DFT results

Crystal  Space group  System  Method  Remark  (0/-) charge transition level above the VBM [eV]  (0/-) charge transition level below the CBM [eV]
hexagonal BaZn(BO₃)F  P6̄, hexagonal  Li_Zn defect  hybrid DFT (HSE06)  further charges may be stable  0.81  4.67